Crystal	Symmetry	Case	Method	Remark	Result
Co1 Nb1 Ta2 Zr2	C2/m, no. 12	+2% axial strain in the [001] direction	PET-OMAD-S (machine-learned potential)	-	strain energy Es 2.022 meV per atom; stress along the uniaxial loading direction (positive for tension) 1.778 GPa
F1 Mg6 N1 Si2	Fm-3m, no. 225	biaxial ε∥ = +1.6%, (111) plane	HSE06	-	strain energy Es 3.888 meV per atom; average in-plane normal stress (+ tensile, − compressive) 2.446 GPa
N8 Pb3 Si3	P-6, no. 174	biaxial ε∥ = -0.8%, (0001) plane	MS1	-	strain energy Es 1.764 meV per atom; average in-plane normal stress (+ tensile, − compressive) -1.949 GPa
H2 La1 O4 Yb1	Pm, no. 6	biaxial ε∥ = -1.6%, (100) plane	PET-OMat-S (machine-learned potential)	-	strain energy Es 3.003 meV per atom; average in-plane normal stress (+ tensile, − compressive) -2.594 GPa
ordered Zr₂Te₂.₅S₀.₅	C2/m, no. 12	biaxial ε∥ = -1.5%, (010) plane	r2SCAN	-	strain energy Es 4.856 meV per atom; average in-plane normal stress (+ tensile, − compressive) -1.904 GPa
Ni1 Pd4 Ru4	I4/mmm, no. 139	+2% axial strain in the [001] direction	MACE-MPA-0 (machine-learned potential)	-	strain energy Es 3.413 meV per atom; stress along the uniaxial loading direction (positive for tension) 3.860 GPa
Ag6 Ge1 O8 S1	I4₁/amd, no. 141	shear strain of +4.5% between the [100] and [001] directions	r2SCAN	-	strain energy Es 2.360 meV per atom; shearing stress 1.217 GPa
Nb2 O5	C2/m, no. 12	shear strain of +1.12% between the [100] and [010] directions	PET-OMAD-S (machine-learned potential)	-	strain energy Es 0.227 meV per atom; shearing stress 0.357 GPa
Fe1 Ni4 Pt4	I4/mmm, no. 139	-2.4% axial strain in the [100] direction	MACE-MPA-0 (machine-learned potential)	-	strain energy Es 6.186 meV per atom; stress along the uniaxial loading direction (positive for tension) -6.515 GPa
α-Ga₄GeO₈	C2/m, no. 12	+1.5% axial strain in the [010] direction	MACE-MPA-0 (machine-learned potential)	-	strain energy Es 2.002 meV per atom; stress along the uniaxial loading direction (positive for tension) 3.728 GPa
La4O3	I4/mmm	-1% biaxial strain in the (001) plane	SevenNet-0 (machine-learned potential)	-	strain energy Es 2.268 meV per atom; average in-plane normal stress (+ tensile, − compressive) -1.871 GPa
rock-salt SnTe	-	-1.6% axial strain in the [001] direction	PET-MAD-S 1.6 (machine-learned potential)	-	strain energy Es 2.716 meV per atom; stress along the uniaxial loading direction (positive for tension) -1.726 GPa
In1 S2 Sc1	P6₃/mmc, no. 194	biaxial ε∥ = -1%, (10-10) plane	PET-OMAD-S (machine-learned potential)	-	strain energy Es 1.553 meV per atom; average in-plane normal stress (+ tensile, − compressive) -1.163 GPa
Hf2OCl5	I4/mmm	+1% biaxial strain in the (001) plane	PET-OMat-S (machine-learned potential)	-	strain energy Es 2.394 meV per atom; average in-plane normal stress (+ tensile, − compressive) 1.322 GPa
B1 Be2 H1 O3	R-3c, no. 167	biaxial ε∥ = +3%, (0001) plane	r2SCAN	doubtful: two programs disagree under PBEsol	strain energy Es 20.67 meV per atom
Ag1 Au1 Pd2 Pt7	Cm, no. 8	(010) plane strained biaxially by +1%, remaining dimensions unchanged	MACE-MPA-0 (machine-learned potential)	-	strain energy Es 3.894 meV per atom; average in-plane normal stress (+ tensile, − compressive) 3.821 GPa
Al1 As1 In5 P7	R3m, no. 160	biaxial ε∥ = -3%, (0001) plane	PET-OMat-S (machine-learned potential)	-	strain energy Es 19.11 meV per atom; average in-plane normal stress (+ tensile, − compressive) -4.175 GPa
C4 Si1	R3m, no. 160	+2.4% axial strain in the [0001] direction	PET-MAD-S 1.6+D3(BJ) (machine-learned potential)	-	strain energy Es 11.90 meV per atom; stress along the uniaxial loading direction (positive for tension) 21.10 GPa
N2 S1 Te2 Y4	C2/m, no. 12	+1.6% axial strain in the [001] direction	r2SCAN	-	strain energy Es 0.904 meV per atom; stress along the uniaxial loading direction (positive for tension) 0.808 GPa
I1 K1 Ni1 O6	P312, no. 149	+2.4% axial strain in the [0001] direction	r2SCAN	-	strain energy Es 0.961 meV per atom; stress along the uniaxial loading direction (positive for tension) 1.257 GPa
hexagonal WC	P-6m2, no. 187	+2.4% strain along the [1-100] axis, no transverse cell relaxation	PET-MAD-S 1.6 (machine-learned potential)	-	strain energy Es 10.90 meV per atom; stress along the uniaxial loading direction (positive for tension) 13.97 GPa
Ti3Te4	R-3	-1% biaxial strain in the (0001) plane	HISS+SOC	-	strain energy Es 0.816 meV per atom; average in-plane normal stress (+ tensile, − compressive) -0.476 GPa
Co3 Ni1 Si8	Cmmm, no. 65	(001) plane strained biaxially by -2.4%, remaining dimensions unchanged	PET-OMAD-S (machine-learned potential)	-	strain energy Es 19.59 meV per atom; average in-plane normal stress (+ tensile, − compressive) -10.66 GPa
Ti2Sn	P63/mmc	+1.5% uniaxial strain along [11-20]	HSE06	-	strain energy Es 2.407 meV per atom; stress along the uniaxial loading direction (positive for tension) 2.900 GPa
Fe5 Ni1 Pt4	P4/mmm, no. 123	-1.5% axial strain in the [001] direction	PET-OMat-S (machine-learned potential)	-	strain energy Es 1.690 meV per atom; stress along the uniaxial loading direction (positive for tension) -2.729 GPa
MnAl	Pm-3m	-1.5% uniaxial strain along [111]	r2SCAN	doubtful	strain energy Es 2.601 meV per atom; stress along the uniaxial loading direction (positive for tension) -4.441 GPa
Mn3Pt4Ni	Cmmm	+3.6% uniaxial strain along [100], other dimensions held	PBEsol	doubtful	strain energy Es 15.13 meV per atom
CrMn2Co	Fm-3m	+0.8% biaxial strain in the (110) plane	PET-OMat-S (machine-learned potential)	-	strain energy Es 1.387 meV per atom; average in-plane normal stress (+ tensile, − compressive) 2.345 GPa
Pd1 Sc2 Zr1	P4/mmm, no. 123	biaxial ε∥ = -1%, (001) plane	PET-OMAD-S (machine-learned potential)	-	strain energy Es 0.641 meV per atom; average in-plane normal stress (+ tensile, − compressive) -0.572 GPa
Xe	P6₃/mmc, no. 194	biaxial ε∥ = -1.2%, (0001) plane	LDA	-	strain energy Es 1.142 meV per atom; average in-plane normal stress (+ tensile, − compressive) -0.204 GPa
ordered SnS₀.₂Te₀.₈	Imm2, no. 44	(100) plane strained biaxially by +3%, remaining dimensions unchanged	PBEsol	-	strain energy Es 15.18 meV per atom; average in-plane normal stress (+ tensile, − compressive) 2.474 GPa
Mo2Cu3Ni3	P-6m2	+1.2% shear strain between [0001] and [11-20]	MACE-MPA-0 (machine-learned potential)	-	strain energy Es 0.341 meV per atom; shearing stress 0.723 GPa